First-principles data

Task: estimate the r2SCAN-D4//PBE0-D3(BJ) result for the gas-phase reaction [Li(NEt2)]2 → 2 Li(NEt2) (remark: not checked against measurements).
Answer: reaction enthalpy for dissociation at 298 K 204.1 kJ mol⁻¹

Task: estimate the CCSD(T)//PBE0-D3(BJ) result for the gas-phase reaction [ZnHEt]2 → 2 ZnHEt (remark: not checked against measurements).
Answer: reaction enthalpy for dissociation at 298 K 48.7 kJ mol⁻¹

Task: estimate the ωB97M-V//PBE0-D3(BJ) result for the gas-phase reaction [In(OiPr)]2 → 2 In(OiPr) (remark: not checked against measurements).
Answer: reaction enthalpy for dissociation at 298 K 157.9 kJ mol⁻¹, ΔGr at 298 K and 1 bar 98 kJ mol⁻¹, ΔGr at 500 K and 1 bar 55 kJ mol⁻¹ and ΔGr at 700 K and 1 bar 14 kJ mol⁻¹

Task: estimate the ωB97M(2)//PBE0-D3(BJ) result for the gas-phase reaction [AlH2(OMe)]2 → 2 AlH2(OMe) (remark: not checked against measurements).
Answer: reaction enthalpy for dissociation at 298 K 242.2 kJ mol⁻¹

Q: What does ωB97M-V//PBE0-D3(BJ) give for the gas-phase reaction [ZnH(OMe)]2 → 2 ZnH(OMe) (remark: not checked against measurements)?
A: The reaction enthalpy for dissociation at 298 K is 166.7 kJ mol⁻¹, the ΔGr at 298 K and 1 bar is 122 kJ mol⁻¹, the ΔGr at 500 K and 1 bar is 91 kJ mol⁻¹ and the ΔGr at 700 K and 1 bar is 60 kJ mol⁻¹.

Q: What does CCSD(T)//PBE0-D3(BJ) give for the gas-phase reaction [GaMe3]2 → 2 GaMe3?
A: The reaction enthalpy for dissociation at 298 K is 28.2 kJ mol⁻¹.

Q: What does r2SCAN-D4//PBE0-D3(BJ) give for the gas-phase reaction [SrI2]2 → 2 SrI2 (remark: not checked against measurements)?
A: The reaction enthalpy for dissociation at 298 K is 206.6 kJ mol⁻¹.

Q: What does r2SCAN-D4//PBE0-D3(BJ) give for the gas-phase reaction [B(nPr)3]2 → 2 B(nPr)3 (remark: not checked against measurements; the dimer is a loose pair)?
A: The reaction enthalpy for dissociation at 298 K is 34.6 kJ mol⁻¹.

Q: What does CCSD(T)//PBE0-D3(BJ) give for the gas-phase reaction [La(SMe)3]2 → 2 La(SMe)3 (remark: not checked against measurements)?
A: The reaction enthalpy for dissociation at 298 K is 289.4 kJ mol⁻¹.

Task: estimate the RPBE//PBE0-D3(BJ) result for the gas-phase reaction Ti2F8 → 2 TiF4 (remark: not checked against measurements).
Answer: reaction enthalpy for dissociation at 298 K -22.9 kJ mol⁻¹

Q: What does r2SCAN-D4//PBE0-D3(BJ) give for the gas-phase reaction [InF]2 → 2 InF?
A: The reaction enthalpy for dissociation at 298 K is 141.0 kJ mol⁻¹.

Task: estimate the optB88-vdW//PBE0-D3(BJ) result for the gas-phase reaction Rh2Cl2(CO)4 → 2 RhCl(CO)2 (remark: not checked against measurements).
Answer: reaction enthalpy for dissociation at 298 K 216.1 kJ mol⁻¹